Simulation summary

Formula  Symmetry  Method  Shear modulus [GPa]  Young's modulus [GPa]
Fe7Ga  I4/mmm  DFT-r2SCAN  60  160
cubic Y12Co6Si (yttrium cobalt silicide)  Im-3, #204  DFT-r2SCAN  34  85
triclinic HgNi8Co3P8O32  P1, #1  r2SCAN+U  49  128
Co3InN  Pm-3m  DFT-r2SCAN  106  272
hexagonal BaTaS3 (barium tantalum sulfide)  P63/mmc, #194  DFT-PBEsol  15  42
monoclinic InZnGeAs3  Cm, #8  DFT-r2SCAN  36  92
tetragonal Zn4BeS5 (zinc beryllium sulfide)  I-4m2, #119  DFT-r2SCAN  40  103
monoclinic Sm2C3N6  C2/m, #12  DFT-r2SCAN  40  107